Compound & Symmetry & System & Functional & Remark & Result \\
\hline
zeta phase Zn$_{13}$Fe & - & +2.4% biaxial strain in the (001) plane, other dimensions held & PET-OMat-S (machine-learned potential) & - & strain energy 8.981 meV atom⁻¹; mean biaxial stress (tension positive) 3.812 GPa \\
monoclinic UCs$_{2}$O$_{2}$Cl$_{4}$ & C2/m, No. 12 & +2.25% biaxial strain in the (001) plane & r²SCAN+D4 & - & strain energy 2.126 meV atom⁻¹; mean biaxial stress (tension positive) 0.497 GPa \\
tetragonal Ga$_{3}$Zn & P4/mmm, No. 123 & +0.5% uniaxial strain along [110] & DFT (PBEsol) & doubtful & strain energy 0.041 meV atom⁻¹ \\
orthorhombic Sn$_{3}$S & Pmm2, No. 25 & +2% biaxial strain in the (001) plane & DFT (PBEsol) & - & strain energy 6.140 meV atom⁻¹; mean biaxial stress (tension positive) 1.879 GPa \\
KLaSn2O6 & P4/mmm & -2.4% uniaxial strain along [100] & vdW-DF-cx & - & strain energy 6.727 meV atom⁻¹; uniaxial stress (+ tensile, − compressive) -6.512 GPa \\
monoclinic Ag$_{5}$Pd$_{4}$ & C2/m, No. 12 & -1.5% biaxial strain in the (001) plane & EAM (force field) & - & strain energy 3.444 meV atom⁻¹; mean biaxial stress (tension positive) -2.390 GPa \\
hexagonal Pd$_{2}$Si & - & -1% biaxial strain in the (11-20) plane & PET-OMAD-S (machine-learned potential) & - & strain energy 1.375 meV atom⁻¹; mean biaxial stress (tension positive) -1.610 GPa \\
triclinic C$_{8}$H$_{6}$N$_{2}$O$_{2}$Te$_{4}$ & P$\bar{1}$, No. 2 & +3% biaxial strain in the (010) plane & r²SCAN+D3(BJ) & - & strain energy 1.708 meV atom⁻¹; mean biaxial stress (tension positive) 0.509 GPa \\
rhombohedral Mo$_{3}$Te$_{4}$ & R$\bar{3}$, No. 148 & +0.8% biaxial strain in the (11-20) plane & r²SCAN0 & - & strain energy 0.140 meV atom⁻¹; mean biaxial stress (tension positive) 0.158 GPa \\
trigonal Zn$_{2}$MgO$_{3}$ & P3m1, No. 156 & +2.4% uniaxial strain along [11-20], other dimensions held & DFT (PBEsol) & - & strain energy 4.163 meV atom⁻¹; uniaxial stress (+ tensile, − compressive) 4.649 GPa \\
rhombohedral Ge$_{5}$Si$_{8}$C & R3m, No. 160 & -2% biaxial strain in the (0001) plane & MACE-MPA-0 (machine-learned potential) & - & strain energy 9.066 meV atom⁻¹; mean biaxial stress (tension positive) -3.685 GPa \\
orthorhombic Ni$_{7}$Co$_{2}$Mn$_{3}$ & Pmmm, No. 47 & -2.25% uniaxial strain along [100] & PET-OMat-S (machine-learned potential) & - & strain energy 1.979 meV atom⁻¹; uniaxial stress (+ tensile, − compressive) -2.435 GPa \\
tetragonal CuNi$_{3}$Fe$_{2}$ & P4/mmm, No. 123 & +1.5% biaxial strain in the (110) plane, other dimensions held & EAM (force field) & - & strain energy 4.503 meV atom⁻¹; mean biaxial stress (tension positive) 4.108 GPa \\
Cd5ZnS2Te4 & Cm & -1.5% biaxial strain in the (001) plane & PET-OMat-S (machine-learned potential) & - & strain energy 3.431 meV atom⁻¹; mean biaxial stress (tension positive) -1.176 GPa \\
B2 InRh & - & +3% biaxial strain in the (001) plane & PET-OMAD-S (machine-learned potential) & - & strain energy 11.15 meV atom⁻¹; mean biaxial stress (tension positive) 4.431 GPa \\
Bi2O2ClBr & - & sheet, -1% biaxial strain in its plane & SevenNet-l3i5+D3(BJ) (machine-learned potential) & - & strain energy 1.984 meV atom⁻¹; avg. in-plane σ$_{2D}$ (tension > 0) -1.294 N/m \\
trigonal Al$_{6}$Cu$_{2}$CoIr & P3m1, No. 156 & +4.5% shear strain between [0001] and [1-100] & MACE-MPA-0 (machine-learned potential) & - & strain energy 6.799 meV atom⁻¹; shearing stress (τ) 3.236 GPa \\
CsCl-type AlRh & - & -0.75% biaxial strain in the (001) plane & MACE-MPA-0 (machine-learned potential) & - & strain energy 1.557 meV atom⁻¹; mean biaxial stress (tension positive) -2.459 GPa \\
beta-tridymite SiO$_{2}$ & P6$_{3}$/mmc, No. 194 & +3.6% shear strain between [1-100] and [0001] & r2SCAN meta-GGA & - & strain energy 3.361 meV atom⁻¹; shearing stress (τ) 1.773 GPa \\
full-Heusler Co$_{2}$MnGe & - & +1% biaxial strain in the (111) plane & HISS & doubtful & strain energy 1.655 meV atom⁻¹; mean biaxial stress (tension positive) 2.297 GPa \\
Li3SeH & Pm-3m & +0.5% biaxial strain in the (111) plane & DFT (PBEsol) & - & strain energy 0.083 meV atom⁻¹; mean biaxial stress (tension positive) 0.528 GPa \\
Tl2GeSe3 & P-1 & -1.5% biaxial strain in the (001) plane & DFT (PBEsol) & - & strain energy 1.567 meV atom⁻¹; mean biaxial stress (tension positive) -0.499 GPa \\
trigonal Zn$_{3}$Hg$_{3}$SSe$_{5}$ & P3m1, No. 156 & +3.6% biaxial strain in the (0001) plane & MACE-MPA-0 (machine-learned potential) & - & strain energy 17.53 meV atom⁻¹; mean biaxial stress (tension positive) 2.816 GPa \\
tetragonal Ga$_{5}$FeOs$_{4}$ & P4/mmm, No. 123 & +0.8% biaxial strain in the (110) plane & PET-OMat-S (machine-learned potential) & - & strain energy 1.794 meV atom⁻¹; mean biaxial stress (tension positive) 2.506 GPa \\
Ru3Ni & Pmm2 & -1.5% biaxial strain in the (001) plane & CHGNet 0.3.0 (machine-learned potential) & - & strain energy 4.580 meV atom⁻¹; mean biaxial stress (tension positive) -3.964 GPa \\
orthorhombic MnCd$_{3}$S$_{3}$Se & Amm2, No. 38 & +1% biaxial strain in the (001) plane & MACE-MPA-0 (machine-learned potential) & - & strain energy 0.609 meV atom⁻¹; mean biaxial stress (tension positive) 0.371 GPa \\
orthorhombic Ta$_{2}$NaKO$_{6}$ & Amm2, No. 38 & +1.5% biaxial strain in the (001) plane & MACE-MPA-0 (machine-learned potential) & - & strain energy 6.148 meV atom⁻¹; mean biaxial stress (tension positive) 5.010 GPa \\
W6Ni7 & R-3m & +1% biaxial strain in the (0001) plane & MEAM (force field) & - & strain energy 0.117 meV atom⁻¹; mean biaxial stress (tension positive) 1.276 GPa \\
rhombohedral LaCsSTe & R3m, No. 160 & -3.6% biaxial strain in the (0001) plane, other dimensions held & N12 & - & strain energy 25.09 meV atom⁻¹; mean biaxial stress (tension positive) -3.054 GPa \\
4H-Ge & P63/mmc & +1.5% shear strain between [11-20] and [1-100] & SevenNet-l3i5 (machine-learned potential) & - & strain energy 0.443 meV atom⁻¹; shearing stress (τ) 0.398 GPa \\
orthorhombic Sn$_{2}$CuAuPd$_{4}$ & Pmmm, No. 47 & -3% biaxial strain in the (001) plane & PET-OMat-S (machine-learned potential) & - & strain energy 15.61 meV atom⁻¹; mean biaxial stress (tension positive) -5.356 GPa \\
monoclinic La$_{4}$SiGeBr$_{4}$ & P2/m, No. 10 & +3.6% shear strain between [100] and [010] & rev-vdW-DF2 & - & strain energy 3.049 meV atom⁻¹; shearing stress (τ) 0.822 GPa \\